DFT results

At the PET-MAD-S 1.6 (machine-learned potential) level, intermetallic NbTaMo4 (P3m1) shows a lowest zone-center optical phonon frequency (negative if imaginary) of 135.4 1/cm.

At the DFT-HSE06 level, intermetallic Ba2CuZn (R3m) (external pressure of 1.5 GPa) shows a lowest zone-center optical phonon frequency (negative if imaginary) of 40.06 1/cm.

According to DFT-PBEsol, C1 N2 V1 W2 (Amm2) has a lowest zone-center optical phonon frequency (negative if imaginary) of 139.2 1/cm, an e-ph coupling constant of 0.348 and an electron mean free path at 300 K of 8.230 nm.

At the PET-OMAD-S (machine-learned potential) level, titanium ruthenium germanide (TiRuGe) (P6_3/mmc) shows a lowest zone-center optical phonon frequency (negative if imaginary) of -117.3 1/cm.

According to DFT-PBEsol, Ba2MnH7 (Cm) has a lowest zone-center optical phonon frequency (negative if imaginary) of 65.51 1/cm.

According to SevenNet-0 (machine-learned potential), As1 Cs1 F6 K1 (P3m1) has a lowest zone-center optical phonon frequency (negative if imaginary) of 40.67 1/cm.

At the DFT-r2SCAN level, potassium copper chloride (KCuCl2) (I-42d) (+1.5% isotropic strain within the (001) plane) shows a lowest zone-center optical phonon frequency (negative if imaginary) of 46.48 1/cm, a mean high-frequency relative permittivity of 3.133 and an orientationally averaged refractive index in the long-wavelength limit of 1.770.

At the PET-OMat-S (machine-learned potential) level, MgTi2Rh3 (P4/mmm) shows a lowest zone-center optical phonon frequency (negative if imaginary) of 94.41 1/cm.

At the DFT-PBEsol level, sodium indium sulfide (NaInS2) (P-3m1) shows a lowest zone-center optical phonon frequency (negative if imaginary) of 104.5 1/cm, a mean high-frequency relative permittivity of 6.068, an orientationally averaged refractive index in the long-wavelength limit of 2.463 and a signed birefringence (nε − nω) of -0.354.

According to PET-OMAD-S (machine-learned potential), RbBaAs (F-43m) has a lowest zone-center optical phonon frequency (negative if imaginary) of 90.47 1/cm.

According to DFT-PBEsol, intermetallic FePtCu2 (P4mm) (same cell size and shape as FeNiCu2) has a lowest zone-center optical phonon frequency (negative if imaginary) of 123.1 1/cm.

According to DFT-r2SCAN, lanthanum zinc titanate (R-3) has a lowest zone-center optical phonon frequency (negative if imaginary) of -30.35 1/cm, a mean high-frequency relative permittivity of 5.177, an orientationally averaged refractive index in the long-wavelength limit of 2.275 and a signed birefringence (nε − nω) of -0.076.

At the Stillinger-Weber (force field) level, Hg3 S1 Se1 Te1 (P3m1) shows a lowest zone-center optical phonon frequency (negative if imaginary) of 35.55 1/cm.

According to r²SCAN+rVV10, In1 Si1 Te3 (C2/m) has a lowest zone-center optical phonon frequency (negative if imaginary) of 40.17 1/cm.

According to DFT-PBEsol, intermetallic Ti4RuCu3 (P4mm) has a lowest zone-center optical phonon frequency (negative if imaginary) of 61.09 1/cm.

According to DFT-r2SCAN, Cd1 Pb3 S2 Se2 (R3m) (strained +2.4% in shear between [11-20] and [1-100]) has a lowest zone-center optical phonon frequency (negative if imaginary) of 34.10 1/cm.